HSE06 ΔSCF on r²SCAN+rVV10 geometries gives a C atom (in C4H12N2Si; bonded to 3 H and N; C-N 1.49 Å; one of 3 alike) of reacted SiH(NMe2)3 (split into C4H12N2Si (on Ga and O), H (on Ga) and C2H6N (on Ga)) on beta-Ga2O3 (010) (clean surface) (surface coverage 0.73 nm⁻²) (remark: its lab check passed, but had no case like this; the surface is metastable, as it has a lower form; other products may be lower) a C 1s BE (vs. E_vac of the adsorbate-free surface, one-point calibration to experiment) of 291.43 eV.
TASK on r²SCAN geometries gives diamond (space group Fd-3m) doped with 1.56 at.% substitutional thallium on carbon sites (2.8×10²¹ atoms/cm³) (periodic charge-neutral doping, pristine r2SCAN lattice constants, SOC not included) (remark: not checked against measurements; the valence band edge is ill-defined) a theoretical mean energy of the lowest minority-spin impurity band in the gap above the valence band edge of 0.62 eV, a theoretical low-energy edge of the first minority-channel impurity band in the forbidden gap, referenced to the valence band edge of 0.36 eV, a theoretical minority-spin lowest impurity band in the gap, top above the valence band maximum of 1.47 eV, an occupancy of the lowest minority-spin impurity band in the band gap of 96 %, a share on Tl of the lowest minority-spin impurity band in the gap of 28 % and a contribution from atoms neighbouring the Tl impurity to the lowest-lying minority-spin defect band in the gap of 38 %.
binary-encounter-Bethe (BEB) theory on G0W0 levels//ωB97X-D3(BJ) gives gaseous B(NCO)3 (name: tris(isocyanato)borane) (remark: not checked against measurements) an electron energy at which the ionization cross section peaks of 92 eV.
r²SCAN predicts that Mo at an interstitial site in cubic ordered In0.25Al0.75As (P-43m) (alloy with an ordered atomic arrangement) has a Mo–Al nearest-neighbour bond length for charge +3 of 2.70 Å, a Mo–Al nearest-neighbour bond length for charge +2 of 2.59 Å, a Mo–Al nearest-neighbour bond length for charge +1 of 2.57 Å and a Mo–Al nearest-neighbour bond length for charge 0 of 2.55 Å.
r²SCAN gives the recoil ejection of SiF3 from the surface of H-passivated Si0.5Ge0.5(100)-2×1 (one H on every dimer atom) after an uptake of 4.9 HF/nm² (recoil group: whole SiF3, direction: outward normal, surface attachment: 1 Si-Ge bond, depth of group's Si below highest atom: 1.44 Å, cell: 1.22 nm², temperature: 0 K) (remark: Bader's method divides the host's own bonds unreliably) a Bader charge on the kicked Si atom before the kick of 2.45 e and a mean partial charge from Bader analysis on the germanium attached to it before momentum transfer of 0.42 e.
r²SCAN on r²SCAN+rVV10 geometries gives the reaction La-O + H2 → La-H + H-O of one molecule with one La-O bond in amorphous phase of La2Si2O7 (lowest located in a site search for this bond type) (remark: the same calculation in r2SCAN+rVV10 missed its lab check on reaction energies; a learned potential made the glass; the search is unsure in glasses with a metal; the attacked bond doesn't fully break) a ΔE_r with respect to the isolated gas molecule and the empty glass host (exothermic if < 0) of -0.09 eV.
rev-vdW-DF2 gives the reaction cyclo[CCHCH(O)CHCH]* + O* → cyclo[CCCHCH(O)CH]* + OH* on Rh(100) (remark: this method missed its lab check) an E_act vs. separately adsorbed reactants of 1.16 eV.
r²SCAN gives an added P atom in TiSi2 (Cmcm) (having taken the site of one Si, which it pushed off) a relaxation volume V_rel calculated with a supercell of 216 lattice sites of 20.9 Å³ and a nearest defect atom–Si distance of 2.23 Å.
HSE06 on r²SCAN+rVV10 geometries predicts that antipolar orthorhombic (Pbca) Hf0.5Zr0.5O2 doped with 6.25 cat.% Lu, charge-compensated by oxygen vacancies on 1.56% of the O sites (in-plane cell vectors of the polar phase's (111) plane scaled by +2% biaxial strain, own orientation of lowest energy, one special quasi-random Hf15Zr15Lu2O63 cell) (remark: not checked against measurements) has a highest occupied level relative to that of the polar Pca2_1 film, aligned at the anions of -0.07 eV and a CBM position referenced to the CBM of the polar Pca21 film, using anion alignment of 0.12 eV.
transition-state theory on r²SCAN+rVV10 predicts that the reaction In-O + H2S → In-SH + H-O of one molecule with one In-O bond in amorphous phase of InGaZnO4 (at one representative 2.19 Å In–O bond, attacked In coordinated by 6 O, leaving O by 4 In at 108°, 112° and 139° to that bond) (remark: not checked against measurements; a learned potential made the glass; other bonds change too; the attacked bond doesn't fully break; no tunnelling or back reaction) has a pre-exponential factor including the ZPE term at 25 °C (log10 of the value in s⁻¹) of 13.4, a pre-exponential factor including the ZPE term at 400 °C (log10 of the value in s⁻¹) of 13.3 and a pre-exponential factor including the ZPE term at 900 °C (log10 of the value in s⁻¹) of 13.3.
DD-PBE0 on HSE06 geometries predicts that P substituting for Si paired with N substituting for O in hafnon (HfSiO4) (charge +1, spin 1/2, about Cs symmetry, nucleus: O with 1 Si at 1.63 Å and 2 Hf at 2.11 to 2.31 Å, 2.8 Å from the atom with the most spin, mean of 2 alike) has an a_iso(¹⁷O) of -7.33 MHz, a ¹⁷O dipolar hyperfine coupling T (A∥ = a_iso + 2T) of -4.03 MHz and a N↑ − N↓ in the atom's Voronoi cell of 0.022 electrons.
r²SCAN+rVV10 gives an isolated slab with 8 metal-atom layers built from bulk P21/c Hf0.5Zr0.5O2 in the (110) orientation (cations ordered in alternating Hf and Zr planes, 3 HCl per surface, in-plane cell area 38 Å²) (remark: not checked against measurements; sensitive to the arrangement of H) a mean bond distance of OH bridging 3 cations on the side with the lower vacuum level of 2.26 Å, a mean Bader charge on OH coordinated to 3 cations on the lower-vacuum-level side of -0.67 e, an average bond length of 1-fold cation-coordinated H2O at the termination with the lower vacuum level of 2.14 Å and an average partial charge (Bader) on H2O attached to 1 cation on the face where the vacuum level is lower of -0.01 e.
r²SCAN+rVV10 predicts that antipolar orthorhombic (Pbca) ZrO2 doped with 6.25 cat.% In, charge-compensated by oxygen vacancies on 1.56% of the O sites (in-plane cell vectors of the polar phase's (001) plane scaled by 0% biaxial strain, own orientation of lowest energy, one special quasi-random Zr30In2O63 cell) has a volume per cation site of 33.70 Å³ and a σ_∥ (mean in-plane stress, tensile positive) of -0.9 GPa.
PBEsol ΔSCF on r²SCAN+rVV10 geometries gives a surface Ir atom (bonded to 9 Ir, and to C of the adsorbate; 0.1 Å above the adsorbate-free surface's top heavy atom) beside the adsorbed product of the step OMe* → O* + CH3* (earlier: OMe is adsorbed alone) on bare Ir(111) (coverage 0.98 per nm²) (remark: the product may have lower forms) an Ir 4f7/2 binding energy (referenced to the Fermi level, calibrated to one measured line) of 60.44 eV and an E_B(Ir 4f7/2) − E_B(substrate Ir 4f7/2) of -0.36 eV.
HSE06 ΔSCF on r²SCAN+rVV10 geometries predicts that a surface Ti atom (bonded to 5 O, and to N of the adsorbate; 0.8 Å below the adsorbate-free surface's top heavy atom) beside intact adsorbed NF3 on pristine (101) facet of anatase TiO2 (surface coverage 0.86 nm⁻²) (remark: its lab check passed, but had no case like this; at best metastable, as a reacted form is lower; less sure for a transition metal in a compound) has an E_B(Ti 2p3/2) − E_B(substrate Ti 2p3/2) of -0.13 eV.
PBEsol ΔSCF on HSE06 geometries gives a Ga atom (bonded to 3 O at 1.85 to 1.94 Å and 2 Zn at 2.74 to 2.79 Å; 1.6 Å from the defect's centre; 2.8 Å into the amorphous InGaZnO4 from the interface) at an O vacancy (charge 0; 2.2 Å into the amorphous InGaZnO4 from the interface) in a stack of non-crystalline SiO2 layer over a non-crystalline InGaZnO4 underlayer (remark: atoms' shifts narrowly missed their lab check; one small model of the interface) a Ga 2p core-electron binding energy shift (ΔCEBE), zeroed at the interior average of the amorphous InGaZnO4 film without the defect of 0.02 eV, an initial-state Ga 2p CLS vs. the mean line of the defect-free a-InGaZnO4 interior of 0.57 eV and a Ga 2p CLS, screening part (ref. mean line inside defect-free a-InGaZnO4) of -0.55 eV.